DFT results

HISS run on interstitial O near the a-ZrO2/a-Al2O3 interface, 4.9 Å into the amorphous Al2O3 from interface 1, bonded to 2 Al + 1 O at charge +2, bonded to 4 Al at charge -2 (remark: one site in one model; includes a wider rearrangement of the stack; the same calculation in HSE06 missed its lab check) finished: E(0/-2) − EV, with EV of amorphous ZrO2 = 2.49 eV